Calculations on the (01-12) face of rhombohedral aluminum oxide (Al2O3) [R-3c] (corundum-type structure, 17.4 Å slab, relaxed in the 1×1 cell, cut between atomic planes 1.35 Å apart, with O outermost on both sides, for the O atom 2.13 Å below the outermost atom) with r2SCAN yield an outward displacement from the bulk site of -0.05 Å, a lateral displacement from the bulk site of 0.03 Å, a Bader charge of -1.68 e and a shortest O-Al distance of 1.823 Å.
With transition-state theory on ωB97M(2)//PBE0-D3(BJ), we obtain for the gas-phase reaction BCl3 + H2S → BCl2(SH) + HCl (remark: not checked against measurements; the barrier from the reactants' complex may be much higher) a log10 of the rate per molecule in s⁻¹ under 100 Pa of the co-reactant (200 °C) of -7.7, a log10 of the rate per molecule in s⁻¹ under 100 Pa of the co-reactant (300 °C) of -5.8 and a log10 of the rate per molecule in s⁻¹ under 100 Pa of the co-reactant (400 °C) of -4.4.